tetragonal perovskite barium titanate, substitutional iridium on the titanium site ($\mathrm{Ir_{Ti}}$), with the pure elements as reservoirs; r2SCAN with HSE06 band edges (remark: the perfect host is probably unstable at 0 K; not checked against measurements); formation energy with Fermi level in mid gap: 7.79 eV; most stable charge with Fermi level in mid gap: 1 e
PtSSe/SnS$_{2}$ heterobilayer (top/bottom) in AbC/CaB stacking, upper layer Se-Pt-S bottom to top, sites lettered from the bottom, anions in capitals, strained to a common lattice; DFT-LDA (remark: not checked against measurements); energy relative to AbC AbC stacking: 87.73 meV per unit cell; interlayer spacing between the facing atomic planes: 3.666 Å; electrostatic potential step (vacuum above minus below): -739.1 mV
amorphous ternary oxide containing gallium and zinc in a mole ratio of 2 to 1, Zn atom (bonded to 4 O at 1.91 to 2.03 Å) (the lower in coupling of 2 such), defect-free, quenched sample 4; r2SCAN with semicore states (remark: such values missed their lab check; a learned potential made the glass; the sign means little, as η is near 1); quadrupole coupling C_Q of ⁶⁷Zn: -16.1 MHz
Rh(acac)(CO)$_{2}$* → Rh(acac)(CO)* + CO* on Rh(211) with 11.2 B per nm² preadsorbed, 1.78 nm² cell, acac: acetylacetonate; harmonic transition-state theory on RPBE//rev-vdW-DF2 (remark: the surface itself rearranges; may be too fast, as any rise to the separated fragments isn't counted); log10 of the forward rate constant in s⁻¹ (200 °C): 11.5; log10 of the forward rate constant in s⁻¹ (300 °C): 11.8; log10 of the forward rate constant in s⁻¹ (400 °C): 12.0; log10 of the reaction probability per collision from the gas (300 °C): 0.0
BAs (F-43m) with Se on 6.25% of the As sites (2.3×10²¹ cm⁻³), periodic array of neutral dopants, at the undoped r2SCAN lattice, no spin-orbit coupling; TASK on r2SCAN geometries (remark: the same calculation in HSE06 missed its lab check); Fermi level above the valence band edge: 1.996 eV; optical effective mass of the electrons: 0.397 m_e; unscreened plasma energy: 2.82 eV
amorphous In-Ga-Zn oxide (In:Ga:Zn = 1:3:6), O atom (of a hydroxyl; neighbours Ga at 1.89 Å (which has 4 O), Zn at 2.14 Å (5 O), In at 2.27 Å (5 O); H at 1.005 and 2.28 Å; 1.0 Å from the defect) at two interstitial H from a split H2 (charge 0; as one H on metal and a hydroxyl; the metals nearest to either H are Zn at 1.7 Å, Zn at 1.8 Å, Ga at 2.3 Å, Zn at 2.5 Å and In at 2.7 Å); r²SCAN (remark: such values missed their lab check; a learned potential made the glass; the sign means little, as η is near 1); quadrupole coupling C_Q of ¹⁷O: 3.90 MHz; field-gradient asymmetry η: 0.90
H-terminated (111) face of diamond, one H on every top C atom, ordered monolayer of the alkene C10H20 (C-H* + R-CH=CH2 → C-CH2CH2R*, R = octyl), 5.21 molecules per nm², 2 per cell; optB88-vdW on rev-vdW-DF2 geometries (remark: this kind of calculation missed its lab check; such changes were mostly too negative); change in work function on coating (the step in the vacuum level, with no band bending): -0.40 eV
beta-gallium oxide (C2/m), sulfur–sulfur defect pair ($\mathrm{S_{O}}$–$\mathrm{S_{O}}$), charge +1, spin 1/2, on the O site with 3 Ga at a mean 1.91 Å and the O site with 3 Ga at a mean 1.91 Å, about Ci symmetry, nucleus: O with 4 Ga at 1.87 to 2.12 Å, 2.88 Å from the atom with the most spin, mean of 2 alike; HSE (remark: this charge is never the stable one); net p spin on the atom (in its PAW sphere): 0.012 electrons
monoclinic hafnium oxide, hydrogen–titanium defect pair ($\mathrm{H_{i}}$–$\mathrm{Ti_{Hf}}$), net spin 0 μB at charge -1 and 1 μB at charge -2, in a metastable form at charge -1; HSE06 + one-dimensional multiphonon theory (remark: one charge is never the lowest (negative U); the pair isn't bound at some charges; depends on where the coupling is taken; such values missed their lab check badly, and real capture can be far faster); direct multiphonon capture cross-section at 300 K (electron capture at charge -1): 1.9e-18 cm²; direct multiphonon capture cross-section at 150 K (electron capture at charge -1): 3.2e-19 cm²; direct multiphonon capture cross-section at 450 K (electron capture at charge -1): 5.5e-18 cm²; direct multiphonon capture coefficient at 300 K (electron capture at charge -1): 1.8e-11 cm³/s; activation energy of the capture cross-section near 300 K (electron capture at charge -1): 0.07 eV
luzonite AlGa$_{3}$As$_{4}$ (P-43m), silicon interstitial ($\mathrm{Si_{i}}$), an ordered alloy; r2SCAN with HSE06 band edges (remark: a charge may not be stable; a lower state may be missing; the guest may have taken a host atom's site; an unsure finite-size correction); transition level above valence band (+4/+2): 0.10 eV; transition level below conduction band (+4/+2): 1.58 eV
H-terminated Si(100)-(2×1) (one H per dimer atom), band of the C-C stretch of CH3 bonded to C (mixed with the N-C stretch of CH2 bonded to C and N; Si-N stretch of N bonded to two C and Si; the lower in wavenumber of 2 such; one mode per cell) at the reacting site after the step Si-H* + Hf(NEtMe)4 → Si-NEtMe* + HfH(NEtMe)3, 1.2 nm² cell; GGA-PBEsol (remark: not checked against measurements; the product may have lower forms); infrared intensity (per cell, field normal to the surface): 12 km/mol
bare RuO2(110), ordered monolayer of the carboxylic acid C7H6O2 (R-COOH → RCOO* + H*, R = phenyl, H* on a surface anion); optB88-vdW on rev-vdW-DF2 geometries (remark: not checked against measurements; r2SCAN+rVV10's magnetism here may be an artefact; a small difference, which magnifies errors; at one density or more, not every molecule is bonded to the surface; at one density or more, protons moved, so the layer isn't quite the equation's product; at one density or more, without spin, though the layer may be magnetic); reaction energy per added molecule (on going from 3.40 to 5.10 per nm², negative if favourable): -1.5 eV